Simulation summary

Compound & Symmetry & System & Method & Remark & Result \\
\hline
NiAs-type AlP & #194 & - & DFT-LDA & - & density of states within about 0.2 eV of the Fermi energy 0.168 states/eV per atom; mean magnitude of the group velocity on the Fermi surface 6.298 10⁵ m/s \\
Al$_{2}$MoO$_{6}$ & #136 & - & DFT (PBEsol) & doubtful & static ε$_{r}$ 24.0 \\
KICl$_{2}$(11$\bar{2}$0) slab & #194 & 5.0 Å thick film & r2SCAN meta-GGA & - & VBM depth below vacuum 6.42 eV \\
WSeTe & C2/m & sheet, 2 layers & r2SCAN+D3(BJ) & - & electron work function 4.70 eV \\
Nb$_{5}$Se$_{4}$ & #87 & platinum substituting for niobium (PtNb) (12-fold site), 10% Pt-doped & r2SCAN meta-GGA & - & lattice constant a 10.05 angstrom; c-axis lattice parameter 3.353 angstrom; mean dopant–neighbour distance over the 12 closest atoms 2.888 angstrom; atomic volume change ΔΩ/Ω$_{0}$ -0.785 % \\
Fe$_{3}$Co$_{3}$Pd & #107 & - & DFT (PBEsol) & - & atomic volume 11.5 Å3/atom \\
EuPt2Si2 & C2/m & - & DFT (PBEsol) & - & density of states within about 0.4 eV of the Fermi energy 1.498 states/eV per atom; maximum local spin moment 6.647 Bohr magnetons \\
Si & P21/m & C substituting for Si (site 6 of 9), 1 in 36 & DFT (PBEsol) & - & ΔE$_{sub}$ 1.57 eV \\